Calculated properties

We ran r2SCAN on C on Si's site next to interstitial Li in alpha-quartz SiO2 (P3221) (charge -1, C1 symmetry, atom: the defect's C, with 2 O as neighbours) and found that its single-atom (Einstein) wavenumber (stiffest axis, with all other atoms held) is 973 cm-1, its single-atom (Einstein) wavenumber (middle axis, with all other atoms held) is 868 cm-1 and its single-atom (Einstein) wavenumber (softest axis, with all other atoms held) is 297 cm-1.